{"formula": "amorphous In-Zn oxide (In:Zn = 1:2)", "case": "In atom (bonded to 5 O at 2.07 to 2.20 Å), defect-free, quenched sample 5", "xc": "LAK on r2SCAN geometries", "remark": "such values missed their lab check, which had only other elements; a learned potential made the glass; the sign means little, as η is near 1", "quadrupole coupling C_Q of ¹¹⁵In [MHz]": -181}
{"formula": "amorphous mixed oxide of indium, gallium and zinc in the atomic proportions 2:3:1", "case": "In atom (bonded to 7 O; 2.60 Å from the defect) at interstitial H (charge -1; as a hydroxyl; nearest metals Zn at 2.2 Å, In at 2.4 Å, In at 2.6 Å, In at 2.8 Å and Ga at 3.3 Å)", "xc": "HSE06 on r2SCAN geometries", "remark": "such values missed their lab check, which had only other elements; a learned potential made the glass; metals trap two of the electrons, and in HSE06 such forms are almost never as stable as charge +1", "quadrupole coupling C_Q of ¹¹⁵In [MHz]": 202}